{"formula": "PdNiCuGa", "sg": "I-4m2", "xc": "MACE-MPA-0 (machine-learned potential)", "formation enthalpy [eV per atom]": -0.3}
{"formula": "Ba₄N₂HBr", "sg": "R3̄m", "xc": "DFT-r2SCAN", "formation enthalpy [eV per atom]": -1.1}
{"formula": "KSnAs", "sg": "P3m1", "xc": "vdW-DF", "formation enthalpy [eV per atom]": -0.5}
{"formula": "NbZn", "sg": "P4/mmm", "xc": "DFT-r2SCAN", "formation enthalpy [eV per atom]": -0.1}
{"formula": "Mg₃HfZr₂N₆", "sg": "C2/m", "xc": "MACE-MPA-0 (machine-learned potential)", "formation enthalpy [eV per atom]": -1.4}
{"formula": "TaPt2S2Se4", "sg": "P3m1", "xc": "rVV10", "formation enthalpy [eV per atom]": -0.5}
{"formula": "W₆MoSn", "sg": "Pm3̄", "xc": "optB88-vdW", "formation enthalpy [eV per atom]": 0.3}
{"formula": "BaRh2Sn", "sg": "R-3m", "xc": "DFT-r2SCAN", "formation enthalpy [eV per atom]": -0.5}
{"formula": "C11b Ti₂Pd", "xc": "DFT-HSE06", "formation enthalpy [eV per atom]": -0.5}
{"formula": "magnesium silicon arsenide", "sg": "Pna2₁", "xc": "DFT-PBEsol", "formation enthalpy [eV per atom]": -0.3}
{"formula": "NdCoSi₃", "sg": "I4mm", "xc": "SevenNet-0 (machine-learned potential)", "formation enthalpy [eV per atom]": -0.7}
{"formula": "In₂Ga₃As₄P", "sg": "Cm", "xc": "MACE-MPA-0 (machine-learned potential)", "formation enthalpy [eV per atom]": -0.3}
{"formula": "CaMg₂CdO₄", "sg": "Cmmm", "xc": "r2SCAN+D3(BJ)-ATM", "formation enthalpy [eV per atom]": -2.5}
{"formula": "SrGe2Br6", "sg": "C2/m", "xc": "rVV10", "formation enthalpy [eV per atom]": -1.4}
{"formula": "LaAu2Sn2", "sg": "I4/mmm", "xc": "MACE-MPA-0 (machine-learned potential)", "formation enthalpy [eV per atom]": -0.6}
{"formula": "BGe₂P", "sg": "I4̄2d", "xc": "DFT-HSE06", "formation enthalpy [eV per atom]": 0.0}
{"formula": "In5GaAs6", "sg": "P-4m2", "xc": "DFT-PBEsol", "formation enthalpy [eV per atom]": -0.2}
{"formula": "LaCuSn₃", "sg": "I4mm", "xc": "revTPSS", "formation enthalpy [eV per atom]": -0.4}
{"formula": "V3CN2", "sg": "Ima2", "xc": "DFT-PBEsol", "formation enthalpy [eV per atom]": -0.8}
{"formula": "Y₂AlSi₃", "sg": "Imm2", "xc": "DFT-PBEsol", "formation enthalpy [eV per atom]": -0.6}
{"formula": "Ti₂TaWC₄", "sg": "P2/m", "xc": "optB88-vdW", "formation enthalpy [eV per atom]": -0.7}
{"formula": "MgBe3O4", "sg": "Cm", "xc": "DFT (LDA)", "formation enthalpy [eV per atom]": -2.9}
{"formula": "Ti2V3Mn", "sg": "R-3m", "xc": "PET-OMat-S (machine-learned potential)", "formation enthalpy [eV per atom]": -0.1}
{"formula": "LiMg₂AlO₄", "sg": "I4̄2m", "xc": "AM05", "remark": "doubtful: it includes the strain energy of another functional's geometry", "formation enthalpy [eV per atom]": -2.6}
{"formula": "Ta2NbPd", "sg": "P4/mmm", "xc": "DFT-HSE06", "formation enthalpy [eV per atom]": -0.2}
{"formula": "Cd2HgSTe2", "sg": "Imm2", "xc": "DFT-PBEsol", "formation enthalpy [eV per atom]": -0.3}
{"formula": "ScZrSnN", "sg": "P6₃mc", "xc": "optB88-vdW", "remark": "doubtful: it includes the strain energy of another functional's geometry", "formation enthalpy [eV per atom]": -1.3}
{"formula": "ZnCu₃O₄", "sg": "Pmm2", "xc": "rVV10", "remark": "doubtful", "formation enthalpy [eV per atom]": -0.8}
{"formula": "Ga₄GeSb₂Te", "sg": "I4̄2m", "xc": "DFT (LDA)", "formation enthalpy [eV per atom]": -0.2}
{"formula": "HfAg₅", "sg": "P4/mmm", "xc": "DFT-r2SCAN", "formation enthalpy [eV per atom]": 0.0}
{"formula": "WTiS₃Te", "sg": "P3m1", "xc": "DFT (LDA)", "remark": "doubtful: it includes the strain energy of another functional's geometry", "formation enthalpy [eV per atom]": -0.9}
{"formula": "HfVS₂Se₂", "sg": "C2/m", "xc": "rVV10", "formation enthalpy [eV per atom]": -1.1}